Computed values

Calculations on Al2PAsO8 (space group Cmmm) (+2.4% shear strain between [001] and [100]) with PBEsol yield an E(ε) − E(0) of 3.504 meV/atom and a shear stress of 5.470 GPa.

Calculations on Zn3Mg2S4Te (space group R3m) (under biaxial strain of -0.75% in the (0001) plane) with r2SCAN yield an E(ε) − E(0) of 0.964 meV/atom and an average in-plane stress (tensile positive) of -0.924 GPa.

With PET-OMat-S (machine-learned potential), we obtain for Mg2PN3 (space group Cmc21) (+2% biaxial strain in the (100) plane, other dimensions held) an E(ε) − E(0) of 8.806 meV/atom and an average in-plane stress (tensile positive) of 6.203 GPa.

With PBEsol, we obtain for Ba3SrAg4Se6 (space group Cm) (-1% biaxial strain in the (100) plane) an E(ε) − E(0) of 1.489 meV/atom and an average in-plane stress (tensile positive) of -0.915 GPa.

Calculations on tetragonal BaO2 (+1.5% strain applied along the [001] axis) with PBEsol yield an E(ε) − E(0) of 1.372 meV/atom and an applied uniaxial stress (σ > 0 for tension) of 1.753 GPa.

With r2SCAN+D4, we obtain for MgCaS2 (space group P4/mmm) (under biaxial strain of +1.2% in the (001) plane) an E(ε) − E(0) of 2.977 meV/atom and an average in-plane stress (tensile positive) of 1.848 GPa.

With GFN1-xTB (tight binding), we obtain for AlGa3N4 (space group R3m) (-1.6% strain applied along the [11-20] axis) an E(ε) − E(0) of 1.486 meV/atom and an applied uniaxial stress (σ > 0 for tension) of -2.334 GPa.

Calculations on In2SeS (space group Cm) (-1% strain applied along the [010] axis) with r2SCAN+D3(BJ) yield an E(ε) − E(0) of 0.453 meV/atom and an applied uniaxial stress (σ > 0 for tension) of -0.573 GPa.

Calculations on rutile SnO2 (under biaxial strain of -0.75% in the (100) plane) with vdW-DF-C09 yield an E(ε) − E(0) of 0.650 meV/atom and an average in-plane stress (tensile positive) of -1.142 GPa.

Calculations on Mg4CdS4Se (space group I-4m2) (under biaxial strain of -4.5% in the (110) plane) with optB86b-vdW yield an E(ε) − E(0) of 16.85 meV/atom and an average in-plane stress (tensile positive) of -2.605 GPa.

Calculations on KHS (space group P21/m) (+2.4% biaxial strain in (001), no Poisson relaxation) with LDA (remark: doubtful: it relaxed to a cell whose proportions differ from the given one's by over 8%) yield an E(ε) − E(0) of 3.737 meV/atom and an average in-plane stress (tensile positive) of 1.128 GPa.

Calculations on PbTe (space group P63/mmc) (-1.6% strain applied along the [11-20] axis) with GAM yield an E(ε) − E(0) of 1.175 meV/atom and an applied uniaxial stress (σ > 0 for tension) of -0.551 GPa.

With PET-OMat-S (machine-learned potential), we obtain for Zn2Hg2CdSe5 (space group I-4m2) (under biaxial strain of -2% in the (001) plane) an E(ε) − E(0) of 3.453 meV/atom and an average in-plane stress (tensile positive) of -1.001 GPa.

With r2SCAN, we obtain for InScSe2 (space group P63/mmc) (under biaxial strain of -2% in the (0001) plane) an E(ε) − E(0) of 6.085 meV/atom and an average in-plane stress (tensile positive) of -1.982 GPa.

With PET-OMat-S+D3(BJ) (machine-learned potential), we obtain for AuCs2Cl (space group Cmcm) (+2.4% biaxial strain in (001), no Poisson relaxation) an E(ε) − E(0) of 4.103 meV/atom and an average in-plane stress (tensile positive) of 0.624 GPa.

With r2SCAN, we obtain for Hf2PbSrO6 (space group Imm2) (+1% strain applied along the [001] axis) an E(ε) − E(0) of 0.984 meV/atom and an applied uniaxial stress (σ > 0 for tension) of 2.276 GPa.

With r2SCAN-L, we obtain for In2Sc3YN6 (space group P3m1) (under biaxial strain of +3% in the (10-10) plane) an E(ε) − E(0) of 25.19 meV/atom and an average in-plane stress (tensile positive) of 10.68 GPa.

With PBEsol, we obtain for Ga2In3AsSb4 (space group R3m) (-1.5% strain applied along the [0001] axis) an E(ε) − E(0) of 1.721 meV/atom and an applied uniaxial stress (σ > 0 for tension) of -1.178 GPa.

With PBEsol, we obtain for zinc-blende AlAs (space group F-43m) (+4.5% shear strain between [001] and [110]) an E(ε) − E(0) of 7.430 meV/atom and a shear stress of 2.316 GPa.

With PBEsol, we obtain for In4GaSb5 (space group Imm2) (-1.2% biaxial strain in the (001) plane) an E(ε) − E(0) of 1.881 meV/atom and an average in-plane stress (tensile positive) of -0.771 GPa.

Calculations on MgZn3O4 (space group P3m1) (+0.75% uniaxial strain along [0001]) with PBEsol yield an E(ε) − E(0) of 0.149 meV/atom and an applied uniaxial stress (σ > 0 for tension) of 0.986 GPa.

Calculations on AgSrSCl (space group P4/nmm) (-2.4% strain applied along the [001] axis) with PBEsol yield an E(ε) − E(0) of 1.678 meV/atom and an applied uniaxial stress (σ > 0 for tension) of -0.991 GPa.

With MACE-MPA-0 (machine-learned potential), we obtain for β-PbO2 (space group P42/mnm) (+0.75% uniaxial strain along [100]) an E(ε) − E(0) of 0.147 meV/atom and an applied uniaxial stress (σ > 0 for tension) of 0.418 GPa.

With PET-OMAD-S (machine-learned potential), we obtain for Pb2Na2S3 (space group C2/m) (-0.75% strain applied along the [001] axis) an E(ε) − E(0) of 0.163 meV/atom and an applied uniaxial stress (σ > 0 for tension) of -0.273 GPa.